Computed values

Calculations on Si migration along the O-Si⁴⁺-O path at the Si(110)/SiO₂ interface (model B, around site 9, Si-O-Si angles 130° and 122°) with r2SCAN (VASP, relaxed) yield a formation energy relative to the atom in crystalline Si of 3.89 eV and an energy change in the hop of -1.54 eV.